Calculations on Sc5HfN5 (space group C2/m) with r2SCAN yield a room-temperature resistivity of 19.9 μΩ-cm. Calculations on Ti₂Mn₃Ge (space group P6₃/mmc, #194) with r2SCAN+DMFT at 600 K with a fixed double counting yield a resistivity change with the assumed scattering rate scaled by 0.1 of 44 % and a paramagnetic-state electron thermal conductivity at 600 K from dynamical mean-field theory of 15.1 W/(m K). With r2SCAN, we obtain for NaGaO₂ (sodium metagallate) (space group Pna2₁, #33) a density ρ of 3.95 g/cm³, a decomposition energy ΔE_d (compound minus competing phases) of -118 meV per atom and a cohesive energy per atom of 4.46 eV atom⁻¹. In experiments on it, the density is 3.91 g/cm³ (β-NaFeO2 type). With HSE06, we obtain for β-GaO(OH) (space group Pmn21) (temperature: 300) a phonon thermal conductivity along c at 300 K from Boltzmann transport calculations with the HSE06 hybrid functional of 8.67 W/(m K).